[PBEsol on HSE06 geometries] h-boron nitride, substitutional O on the N site next to substitutional O on the N site, at the measured lattice, charge +1, spin 1/2, about Cs symmetry, nucleus: B with 1 N at 1.46 Å and 2 O at 1.56 Å, with the most spin: isotropic ¹¹B hyperfine coupling a = 481 MHz, axial ¹¹B hyperfine coupling b (A∥ = a + 2b) = 35.4 MHz, quadrupole coupling eQVzz/h of ¹¹B = -2.47 MHz, net spin on the atom (in its Voronoi cell) = 0.638 electrons